Crystal  Symmetry  Method  Bulk elastic modulus [GPa]
In<sub>15</sub>Mg<sub>4</sub>Sr  P4/mmm  DFT (r2SCAN)  44